formula, space group, system, functional, remark, result
P21/c monoclinic phase of Hf0.5Zr0.5O2 with La dopants on 6.25% of cation sites and Ta co-dopants on 6.25%, -, "fully relaxed, single Hf14Zr14La2Ta2O64 SQS", r2SCAN+rVV10, -, effective coordination of Ta atoms 6.5; average bond length of Ta 2.045 Å; effective coordination of O atoms 3.3; average bond length of O 2.136 Å
"aqueous conversion of [Fe(NH2OH)3(H2O)3]³⁺ (octahedral, sextet, ligand bound by 3 O on N, protonated at amine N ×3) to [Fe(NH2OH)3(H2O)3]³⁺ (octahedral, doublet, ligand bound by 3 O on N, protonated at amine N ×3)", -, "ligand, in any protonation state: hydroxylamine", PBE0-D3(BJ)/SMD//B3LYP-D4 with no outer waters, not checked against measurements, ΔG° at 25 °C 97.8 kJ mol⁻¹
polar Pca2₁ phase of HfO2 with 6.25 cat.% La and 6.25 cat.% Ta, -, "(001) film, +2% epitaxial strain, one Hf28La2Ta2O64 SQS supercell", r²SCAN, not checked against measurements, "average clamped static dielectric constant 28.1; out-of-plane static relative permittivity of the film, strain-clamped 28.8; mean electronic dielectric constant 4.72; static dielectric constant for E ∥ a (long axis), clamped cell 21.5; ε_22(0), electronic plus ionic, at fixed strain 34.0; ε_c at fixed strain (static, polar axis) 28.8"
gas-phase dissociative ionization e⁻ + Ti(CH2SiMe3)Cl3 → TiCl3⁺ + CH2SiMe3 + 2 e⁻, -, -, r2SCAN-D4//ωB97X-D3(BJ), not checked against measurements, thermodynamic threshold energy at 0 K 11.13 eV
6-layer stack of InSe in AbbA BccB AbbA BccB AbbA BccB stacking, -, "bottom-up stacking notation, uppercase anions", LDA, not checked against measurements, mean electrostatic potential at the atomic positions in layer 2 referenced to that in layer 1 (bottom layer counted first) 4.9 mV; mean electrostatic potential at the atomic positions in layer 3 referenced to that in layer 2 (bottom layer counted first) 22.8 mV; mean electrostatic potential at the atomic positions in layer 4 referenced to that in layer 3 (bottom layer counted first) -18.0 mV; mean electrostatic potential at the atomic positions in layer 5 referenced to that in layer 4 (bottom layer counted first) 16.3 mV; mean electrostatic potential at the atomic positions in layer 6 referenced to that in layer 5 (bottom layer counted first) -39.1 mV
amorphous HfO2 with 6.7 OH/nm², -, "reaction [C2H5O]* + HfI4 → I* + [C2H5O]HfI3 at a full inhibitor layer of ethanol (bound by EtOH + OH* → C2H5O* + H2O; 5.9 per nm²), less one molecule per cell,, surface cell area 1.19 nm², p = 10 Pa", transition-state theory on r2SCAN+rVV10, not checked against measurements; in the adsorbed product the ligand only bridges to the surface; one patch of a glass that a learned potential made; with estimated vibrations, "E_A (Arrhenius) for volatile product desorption at 250 °C 0.86 eV; lg(A/s⁻¹), desorption of the gaseous product, T = 250 °C 20.1; log10 of the rate coefficient for desorption of the gaseous product in s⁻¹ at 250 °C 11.8"
gas-phase dissociative ionization e⁻ + Nb(vinyl)Cl4 → Nb(vinyl)Cl3⁺ (rearranged) + Cl + 2 e⁻, -, -, r2SCAN-D4//ωB97X-D3(BJ), not checked against measurements, thermodynamic threshold energy at 0 K 10.46 eV
clean InP(110) slab, -, "etch step NF3(g) → F (on 1 In) + NF2 (on 1 P) (NF3 breaking its N-F bond), surface unit cell of 1.47 nm²", transition-state theory on rev-vdW-DF2//r2SCAN+rVV10, not checked against measurements, "base-10 logarithm of the forward rate per unoccupied site in s⁻¹, from the gas at 1 Torr, 25 °C 3.5; base-10 logarithm of the forward rate per unoccupied site in s⁻¹, from the gas at 1 Torr, 250 °C 3.0; base-10 logarithm of the forward rate per unoccupied site in s⁻¹, from the gas at 1 Torr, 600 °C 3.0"
gaseous TiOBr2, -, name: dibromooxotitanium, ωB97X-D3(BJ), -, zero-point energy E_ZP 0.136 eV
reaction BiBr3(g) + e⁻ → BiBr2⁺(g) + Br⁻(g) + e⁻, -, -, PBE0-D3(BJ)//ωB97X-D3(BJ), not checked against measurements, thermodynamic threshold energy at 0 K 7.40 eV
"amorphous mixed oxide of indium, gallium and zinc in the atomic proportions 4:1:1", -, "O atom (bonded to 4 In; 3.20 Å from the defect) at an O vacancy holding one H (charge -1; as H on metal; the missing O was bonded to 3 In and 1 Zn; nearest metals Zn at 1.6 Å, In at 2.1 Å, In at 2.2 Å, In at 3.6 Å and In at 3.7 Å)", HSE06 on r2SCAN geometries, "such values missed their lab check; a learned potential made the glass; it may ionize in a larger cell; metals trap two of the electrons, and in HSE06 such forms are almost never as stable as charge +1; includes a lasting rearrangement of the glass", ¹⁷O quadrupolar coupling constant C_Q -2.89 MHz
amorphous In-Ga-Zn oxide (In:Ga:Zn = 1:1:4), -, "Zn atom (bonded to 4 O; 3.52 Å from the defect) at an O vacancy holding one H (charge +1; as H on metal; the missing O was bonded to 4 Zn; nearest metals Zn at 2.1 Å, Zn at 2.3 Å, Zn at 2.4 Å, Zn at 2.6 Å and Zn at 3.3 Å)", HSE06 on r2SCAN geometries, such values missed their lab check; a learned potential made the glass; includes a lasting rearrangement of the glass, ⁶⁷Zn NMR quadrupolar coupling parameter C_Q 26.8 MHz
O-site F in amorphous In-Ga mixed oxide ([In]:[Ga] = 1:1), -, "in place of an O atom that had three Ga nearest neighbors at 1.85, 1.88 and 2.04 Å", HISS, a learned potential made the glass; not checked against measurements; one site in one model; includes a lasting rearrangement of the glass, "reaction energy for filling the oxygen vacancy with ½F2 (charge state 0 → +1, Fermi level at the CBM, negative if favorable) -4.87 eV; reaction energy for filling the oxygen vacancy with ½F2 (charge state +2 → +1, Fermi level at the CBM, negative if favorable) -5.35 eV"
cubic Al2Au, #225, "H bound to the Al vacancy, H with 1 Au and 1 Al neighbors", r²SCAN, not checked against measurements, "binding energy E_b between the vacancy and the H interstitial (zero-point vibrations omitted, positive if binding is favourable) 0.72 eV; ZPE-corrected binding energy of interstitial hydrogen to the vacancy (positive for attraction) 0.74 eV"
"amorphous SiO2 of ordinary density, built by bond switching", -, "one He atom, at one cell's bottleneck, in a ring of 8 Si and 8 O atoms, centred 2.12 Å from the nearest atom of the undisturbed glass, closest contact He to O 2.34 Å", r2SCAN+rVV10, this method missed its lab check on average over such films; the glass is a bond-switching model, "E_a for permeation (highest transition state on the easiest route through the glass vs. the free gas) 0.20 eV; bottleneck energy of the easiest diffusion path through the glass, relative to the most stable site 0.24 eV; ZPE correction to the permeation barrier 0.04 eV"
cubic MgO, #225, "hafnium atom occupying a magnesium lattice site, most stable configuration of each charge state", DD-r2SCAN, the supercell may bias an open shell's anisotropy; not checked against measurements, "biaxial strain coefficient of the defect formation energy ((001) plane, tensile positive), lowest value over all orientations, charge state +1, Fermi energy at the valence-band edge -172 meV/%; maximum dE_f/dε over defect orientations for biaxial tensile strain in the (001) plane, q = +1, E_F at the VBM -121 meV/%; minimum ∂E_form/∂ε over orientations, uniaxial tension along [110] with lateral relaxation, charge state +1, Fermi level at E_v -80 meV/%; formation energy change per unit tensile strain under [110] uniaxial stress, highest value over orientations, q = +1, E_F at the valence band maximum -57 meV/%"